At the DFT-HSE06 level, substitutional fluorine on the selenium site in BeSe2Zn (space group I-42d) shows a transition level above valence band (+1/-1) of 2.10 eV and a transition level below conduction band (+1/-1) of 1.51 eV. According to DFT-HSE06, a complex of substitutional calcium on the aluminum site and substitutional silicon on the aluminum site in w-AlN has a transition level above valence band (+2/+1) of 0.04 eV, a transition level below conduction band (+2/+1) of 5.56 eV, a transition level above valence band (+1/0) of 0.68 eV and a transition level below conduction band (+1/0) of 4.91 eV. At the r2SCAN with HSE06 band edges level, O vacancy in ilmenite-type MgGeO3 (space group R-3) shows a transition level above valence band (+2/+1) of 3.13 eV, a transition level below conduction band (+2/+1) of 2.80 eV, a transition level above valence band (+1/0) of 3.29 eV, a transition level below conduction band (+1/0) of 2.65 eV, a transition level above valence band (0/-1) of 5.71 eV and a transition level below conduction band (0/-1) of 0.23 eV. According to DFT-HSE06, a calcium interstitial in orthorhombic antiperovskite AsCa3N (remark: further charges may be stable) has a transition level above valence band (+2/+1) of 1.67 eV, a transition level below conduction band (+2/+1) of 0.04 eV, a transition level above valence band (+1/0) of 1.70 eV and a transition level below conduction band (+1/0) of 0.00 eV.